Simulation summary

compound, case, theory, remark, result
rutile TiO2, "(101) film strained 50% of the way to the lattice of RuO2, space group P21/c", PBEsol, not checked against measurements, "elastic strain energy relative to the stress-free state 4.4 meV per formula unit; average in-plane stress σ_avg (> 0 for tension) -2.7 GPa; in-plane misfit strain from the basal lattice constant (tensile positive) -1.38 %; c-parameter misfit strain imposed on the film plane (+ tensile, − compressive) 2.63 %"
TiO2 in its rutile form, "(100) film at -1% biaxial strain, space group Pnnm", LDA, not checked against measurements, elastic strain energy relative to the stress-free state 5.9 meV per formula unit; average in-plane stress σ_avg (> 0 for tension) -3.2 GPa